First-principles data

KAg2AuO2 in Ibam, No. 72; r2SCAN; density 7.48 g/cm3; decomposition energy (negative if stable) 101 meV/atom; cohesive energy 3.12 eV/atom
γ-Mg2GeO4; HSE06; theoretical direct gap Eg^dir 5.22 eV [experimental value: Mg2GeO4 (spinel, Fd-3m): optical gap = 5.1 eV (film, spectroscopic ellipsometry)]
Cs4TeS5 in P1; r2SCAN+rVV10; magnetic moment 0.0 μ_B/atom
Li2Pt in Fm-3m, No. 225; HSE06; magnetic moment 0.0 μ_B/atom
Hf2CS MAX phase in P63/mmc, No. 194; r2SCAN; mean atomic volume 15 A^3/atom
LiInGeS4 in Imma, No. 74; r2SCAN+rVV10; ΔEf -0.7 eV/atom
Mg2Hg2In in I4mm, No. 107, spin-restricted; r2SCAN; ΔEf -0.1 eV/atom
1T-ZrS2 in P-3m1; r2SCAN+rVV10; ΔEf -1.8 eV/atom [experimental value: formation enthalpy = -135.3 kcal/mol (298 K)]
VSbO4 in P21/m, No. 11; r2SCAN+rVV10; density 4.30 g/cm3; cohesive energy 5.28 eV/atom [experimental value: VSbO4 (P42/mnm): density = 5980 kg/m³]
CaAuSi in P63/mmc; r2SCAN+rVV10; ħω_p (largest principal component) 5.82 eV; largest minus smallest principal plasma frequency 2.24 eV
Li4ZnTeO6 in C2, No. 5; r2SCAN; largest principal effective mass of holes 16.62 m_0; energy separation between the highest and second-highest valence bands at the VBM k-point 0.30 eV; smallest splitting between the lowest and next conduction bands near the conduction band minimum 3.34 eV; closest approach in energy of the top valence band to the next lower band around the VBM 0.06 eV; magnitude of the exchange splitting of the conduction band edge 0.00 eV; magnitude of the exchange splitting of the valence band edge 0.00 eV
K2MnCl6 in Fm-3m, No. 225; time-dependent LDA; energy of the dominant peak in the electron energy-loss spectrum from time-dependent DFT 23.5 eV
Hg2SCN in C2/m; optB88-vdW; mean atomic volume 23 A^3/atom
Li2ZnGeO4 in Pmn21; r2SCAN+rVV10; ΔEf -2.1 eV/atom
KAu3S2 in P-3m1, No. 164; r2SCAN+rVV10; average electron effective mass 0.43 m_0
MgIn2Te4 in I-4, No. 82; r2SCAN, of the electrons alone, at long wavelengths; refractive index n 2.708; birefringence magnitude 0.049
CdZn(OH)4 in P-3m1; r2SCAN+rVV10; density 4.65 g/cm3; decomposition energy (negative if stable) 34 meV/atom; cohesive energy 3.57 eV/atom
(ClO2)BF4 in Cc, No. 9; r2SCAN+D4; magnetic moment 0.0 μ_B/atom
NaNO in P-1, No. 2; HSE06; theoretical direct gap Eg^dir 3.84 eV
Li2SnGeS4 in Cm; r2SCAN+rVV10; theoretical direct gap Eg^dir 2.38 eV
Tc2Os in P63/mmc, No. 194; linear response in PBEsol; electron-phonon interaction constant λ 0.64
Sn2OF2 in C2/m, No. 12; r2SCAN with independent particles and HSE06's gap, where absorption reaches 1 per μm (remark: by direct transitions alone, 0.12 eV above the indirect gap); absorption onset (α = 1 μm⁻¹) 3.50 eV
CuAsP in P21/c, No. 14; r2SCAN (remark: without LO-TO splitting); highest Γ-point phonon frequency 373 cm⁻¹
Li3Hg3Nb2O4 in P-3m1, No. 164; linear response in r2SCAN; EPC constant λ calculated with r2SCAN 0.49